* TlNbO4 (P2/c, no. 13): WC (remark: doubtful) orientationally averaged effective hole mass (harmonic average) 1.340 m_0
* CaZnC2N4 (R-3m), 1 + 1 superlattice: OFR2 orientationally averaged effective hole mass (harmonic average) 0.983 m_0
* Sr2HgO2Br2 (C2/m, no. 12): r2SCAN+D3(BJ) (remark: doubtful) orientationally averaged effective hole mass (harmonic average) 2.757 m_0
* Ba2La2O2Se3 (C2/m, no. 12): HSE06 (remark: doubtful) orientationally averaged effective hole mass (harmonic average) 0.624 m_0
* Ba4As5P7 (P1): PBEsol (remark: doubtful) orientationally averaged effective hole mass (harmonic average) 0.934 m_0
* MgZn5TeSSe4 (Cm, no. 8): LDA orientationally averaged effective hole mass (harmonic average) 0.377 m_0, alloy formation enthalpy from the Cm parent compounds MgZn5S2Se4 and MgZn5Te2Se4 19.81 meV/atom
* Sr4TeSe3 (Pmmm, no. 47): PBEsol orientationally averaged effective hole mass (harmonic average) 0.389 m_0, Hill shear modulus 26.95 GPa, Hill-averaged Young's modulus 66.71 GPa, Poisson's ratio (Voigt–Reuss–Hill average) 0.238, polycrystalline longitudinal elastic wave velocity vl 4.067 km s⁻¹
* CsScC2S6 (R-3): WC (remark: doubtful) orientationally averaged effective hole mass (harmonic average) 1.134 m_0
* Mg2NaAlTe4 (I-42m, no. 121): PBEsol orientationally averaged effective hole mass (harmonic average) 0.434 m_0, Hill shear modulus 8.76 GPa, Hill-averaged Young's modulus 24.00 GPa, C11 46.61 GPa, C12 27.24 GPa
* CuAlSiSe4 (I-4): LDA (remark: doubtful) orientationally averaged effective hole mass (harmonic average) 0.838 m_0
* Sc2BiSbSe4Te2 (Cm): r2SCAN+D3(BJ) orientationally averaged effective hole mass (harmonic average) 0.412 m_0
* Ba2CaPbS4 (P2/m, no. 10): r2SCAN (remark: doubtful) orientationally averaged effective hole mass (harmonic average) 0.643 m_0